First-principles data

KLi2Cu3As2 (R-3m, #166) by r2SCAN+rVV10 => net spin moment 0.00 μ_B/atom
La2CF (Fd-3m) by r2SCAN => net spin moment 0.00 μ_B/atom
SrSn2As2 (R-3m) by HSE06 => net spin moment 0.00 μ_B/atom
GaSbO3 (R3m, #160) by r2SCAN+rVV10 => net spin moment 0.00 μ_B/atom
K2PtBr6 (I4/m) by r2SCAN+rVV10 => net spin moment 0.00 μ_B/atom
WO2F (Imma, #74) by r2SCAN+rVV10 => net spin moment 0.00 μ_B/atom
Pb2ZnO2I2 (C2/m, #12) by r2SCAN+rVV10 => net spin moment 0.00 μ_B/atom
SrBi2S4 (R-3m) by r2SCAN+rVV10 => net spin moment 0.00 μ_B/atom
Na2BH4 (P3m1, #156) by r2SCAN => net spin moment 0.00 μ_B/atom
Ni4MnO5 (R-3m, #166) by r2SCAN+U => net spin moment 0.00 μ_B/atom
SrIrSn2 (Cmcm) by r2SCAN => net spin moment 0.00 μ_B/atom
Sr2PbO3 (Cm, #8) by r2SCAN => net spin moment 0.00 μ_B/atom